With r2SCAN, we obtain for orthorhombic As1 Pt1 S1 [Pca21] a formation energy per atom of -0.44 eV per atom.

Calculations on CdGa4Bi4S [R3m] with r2SCAN+rVV10 yield a K_0 of 47 GPa.

Calculations on monoclinic Al1 Li5 O8 Si2 [P21] with r2SCAN yield an atomic volume of 9.9 A^3/atom.

With r2SCAN+rVV10, we obtain for PbMgI4 [P2/m] a magnetic moment per atom of 0.00 μB per atom.